{"formula": "Zr(NMe2)4 adsorbed on bare monoclinic ZrO2(-111)", "case": "coverage 0.75 per nm², intact", "xc": "r²SCAN+rVV10", "remark": "at best metastable, as a reacted form is lower in r2SCAN+rVV10", "length of the shortest adsorbate-to-surface Zr-O bond [Å]": 2.19, "length of the shortest adsorbate-to-surface N-Zr bond [Å]": 2.31, "largest change in zirconium-nitrogen bond length on adsorption [Å]": 0.254, "largest change in carbon-nitrogen bond length on adsorption [Å]": 0.024, "largest change in carbon-hydrogen bond length on adsorption [Å]": 0.013}
{"formula": "Zr(NEtMe)4 adsorbed on hydroxylated α-Al2O3(0001), with 15.3 bridging OH per nm²", "case": "coverage 0.73 × 10¹⁴ cm⁻², molecular state", "xc": "r²SCAN+rVV10", "length of the shortest adsorbate-to-surface Zr-O bond [Å]": 2.70, "closest H···N hydrogen-bonding contact, surface O-H as donor [Å]": 1.86, "largest change in zirconium-nitrogen bond length on adsorption [Å]": 0.066, "largest change in carbon-nitrogen bond length on adsorption [Å]": 0.015, "largest change in carbon-hydrogen bond length on adsorption [Å]": -0.010}
{"formula": "ZrCl4 adsorbed on amorphous SiO2 with 2.1 OSiMe3 and 2.1 OH per nm²", "case": "coverage 0.69 per nm², intact", "xc": "r²SCAN+rVV10", "remark": "distant slab atoms move, so it may depend on the cell's size; one small patch, and a learned potential made the glass; the surface is metastable, as it has a lower form", "length of the shortest adsorbate-to-surface Zr-O bond [Å]": 2.32, "largest change in zirconium-chlorine bond length on adsorption [Å]": 0.104}
{"formula": "adsorption structure of ZrCl₄ on bare, non-hydroxylated α-MoO₃(010)", "case": "coverage 0.77 × 10¹⁴ cm⁻², molecular state", "xc": "r²SCAN+rVV10", "length of the shortest adsorbate-to-surface Zr-O bond [Å]": 2.41, "largest change in zirconium-chlorine bond length on adsorption [Å]": 0.033}